First-principles data

L12 MnZn3, Va_Mn^{0}, 32-atom simulation cell by PBE (remark: not the ground state) → density of states within about 0.4 eV of the Fermi level 0.574 states/eV per atom, spin polarisation near the Fermi level -29.95 %, net spin moment of the cell 18.86 μB, largest spin moment on one atom 3.146 μB
fluorite-type CoSi2, Co_Si^{0}, 24-atom simulation cell by PBE → density of states within about 0.4 eV of the Fermi level 0.426 states/eV per atom, spin polarisation near the Fermi level -0.78 %, net spin moment of the cell 1.075 μB, largest spin moment on one atom 0.876 μB
TaC (space group F-43m, No. 216) by PBE → density of states within about 0.4 eV of the Fermi level 0.373 states/eV per atom
Au2ZnSiO4 (space group P-3m1, No. 164), S_O (3-fold site), on 1 of 16 sublattice sites by PBE+D3(BJ) (remark: doubtful) → density of states within about 0.4 eV of the Fermi level 0.524 states/eV per atom